Calculated properties

Q: What does r²SCAN give for osmium replacing silicon in a-Si₀.₃₃₃₃O₀.₆₆₆₇ (averaged over sites, EF = E_VBM, μ_Os from hcp Os and μ_Si from elemental Si) (remark: the same calculation in HSE06 failed its lab check; a learned potential made the glass)?
A: The formation energy in charge state +2 is 6.83 eV, the formation energy in charge state +1 is 6.77 eV, the formation energy in charge state 0 is 8.75 eV, the formation energy in charge state -1 is 12.46 eV and the formation energy in charge state -2 is 18.62 eV.